First-principles data

Q: What does EAM (force field) give for tetragonal AlFe2Ti (P4/mmm) (biaxially strained by -2.25% in the (100) plane)?
A: The average volume per atom is 13.8 Å3/atom.

Q: What does GGA-PBEsol give for monoclinic AgCo3Cu4 (Cm)?
A: The density of states within about 0.2 eV of the Fermi energy is 0.873 states/eV per atom, the spin polarization P close to the Fermi level is -58.06 % and the max. atomic spin moment m_s is 1.654 μ_B.

Q: What does DFT-LDA give for wurtz-kesterite Ag2FeS4Si (parallel (FM) spin order)?
A: The density of states within about 0.4 eV of the Fermi energy is 0.374 states/eV per atom, the spin polarization P close to the Fermi level is -87.35 % and the max. atomic spin moment m_s is 2.974 μ_B.

Q: What does r²SCAN give for W2Ru5Ni (Amm2) (-2% biaxial strain in the (001) plane)?
A: The average volume per atom is 13.3 Å3/atom.

Q: What does r²SCAN give for orthorhombic GeLaMn (Pmmn) (↑↑↓↓ spin order)?
A: The net spin moment is 0.00 μB/atom.

Q: What does WC give for Zr2TiGe2 (P4/mbm) (on the lattice of Zr2TiSi2)?
A: The computed E_g is 0.00 eV.

Task: estimate the GGA-PBEsol result for hexagonal SrNiO3 (P63/mmc).
Answer: electron band mass 1.22 mₑ

Q: What does GGA-PBEsol give for orthorhombic In2SbTe3Tl2 (Imm2)?
A: The average volume per atom is 29.7 Å3/atom.

Task: estimate the MACE-MPA-0 (machine-learned potential) result for tetragonal Co9GaSc2 (P4/mmm).
Answer: average volume per atom 12.5 Å3/atom

Q: What does PBEsol+D3 give for KSbCl4 (C2/m) (remark: doubtful: it relaxed to a cell whose proportions differ from the given one's by over 8%)?
A: The hole eff. mass (directional harmonic avg.) is 1.408 mₑ, the isotropic shear modulus μ (Hill approximation) is 9.80 GPa, the Hill-averaged Young's modulus is 26.25 GPa and the VRH Poisson's ratio is 0.339.

Q: What does LAK give for cubic InPt7 (Fm-3m) (using the Hg7In cell parameters)?
A: The density of states within about 0.2 eV of the Fermi energy is 2.359 states/eV per atom.

Q: What does DFT-LDA give for Ti5Al (Cmmm) (+1.6% biaxial strain in the (001) plane) (remark: doubtful: the average over energy may be far from the value at the Fermi level itself, and can even change the other way)?
A: The density of states within about 0.2 eV of the Fermi energy is 1.343 states/eV per atom.

Q: What does r²SCAN give for orthorhombic AgAuPt2W2 (Imma)?
A: The lattice parameter a is 3.951 Å, the b is 3.959 Å, the c lattice constant is 24.75 Å, the mass per unit volume is 18.23 g/cm3 and the mean NN distance is 2.739 Å.

Q: What does r2SCAN+rVV10 give for C9H5N (P-1) (remark: doubtful)?
A: The electron band mass is 2.05 mₑ.

Task: estimate the r²SCAN result for Pd3Mg (I4/mmm).
Answer: lattice parameter a 3.965 Å, c lattice constant 7.766 Å, mass per unit volume 9.344 g/cm3 and mean NN distance 2.775 Å

Q: What does PET-OMat-S (machine-learned potential) give for Ba2Fe3O5 (Cmmm) (remark: doubtful: it relaxed to a cell whose proportions differ from the given one's by over 8%)?
A: The average volume per atom is 16.4 Å3/atom.

Q: What does GGA-PBEsol give for rhombohedral As2BaCu4 (R-3m)?
A: The density of states within about 0.2 eV of the Fermi energy is 0.281 states/eV per atom.

Task: estimate the PBEsol+SOC result for trigonal C3MoSiV (P3m1).
Answer: density of states within about 0.4 eV of the Fermi energy 0.610 states/eV per atom, max. atomic spin moment m_s 0.391 μ_B and max. abs. orbital moment on a single atom 0.012 μ_B

Q: What does r2SCAN50 give for monoclinic ordered InP0.375Sb0.625 (Cm) (Cm configuration, 29% heteroatomic pairs) (remark: doubtful: it includes the strain energy of another functional's geometry)?
A: The configurational energy relative to the ordered Cm structure containing 54% unlike pairs is 8.821 meV/atom.

Task: estimate the GGA-PBEsol result for cubic O3RuSb (Pm-3m).
Answer: refractive index at a wavelength of 193 nm 1.603 and optical extinction coefficient at a wavelength of 193 nm 2.106

Q: What does r²SCAN give for Hf2TiMoN2 (Amm2)?
A: The density of states within about 0.2 eV of the Fermi energy is 0.486 states/eV per atom.

Q: What does GGA-PBEsol give for Ag2Al2STe3 (P1)?
A: The average volume per atom is 27.3 Å3/atom.

Task: estimate the HSE result for trigonal GeInP (P3m1) (biaxially strained by +1.5% in the (0001) plane).
Answer: computed E_g 0.56 eV

Q: What does OFR2 give for hexagonal CoSiV (P-62m)?
A: The net spin moment is 0.31 μB/atom.

Task: estimate the GGA-PBEsol result for orthorhombic ordered Sn0.6Si0.1Ge0.3 (Imm2) (pressure: 0.5 GPa).
Answer: density of states within about 0.2 eV of the Fermi energy 0.109 states/eV per atom

Task: estimate the GGA-PBEsol result for IrCo3Ni (Imm2) (+1% biaxial strain in the (010) plane).
Answer: average volume per atom 11.3 Å3/atom

Task: estimate the HSE result for trigonal BrRhS (P3m1).
Answer: computed smallest direct gap 2.350 eV

Task: estimate the r²SCAN result for triclinic iron tungstate (P-1) (using the CuWO4 cell parameters).
Answer: net spin moment 0.67 μB/atom

Task: estimate the GGA-PBEsol result for tetragonal Al4Ni5Ta (P4/mmm).
Answer: average volume per atom 12.1 Å3/atom

Task: estimate the PBEsol+DMFT result for tetragonal CoGaGe (P4/nmm).
Answer: largest long-lived d-shell local moment in the paramagnetic state 0.282 μ_B, max. d-shell μ_inst 1.375 μ_B and effective mass enhancement 1.465

Task: estimate the HSE06+D3 result for trigonal Ga7InSe6Te2 (P3m1) (biaxially strained by +2.4% in the (0001) plane) (remark: doubtful: the cell may not be fully relaxed).
Answer: average volume per atom 27.8 Å3/atom

Q: What does HSE give for a sheet of CrOCl (+1% uniaxial strain in its plane, at right angles to a shortest lattice vector, other dimensions held)?
A: The net spin moment is 1.00 μB/atom.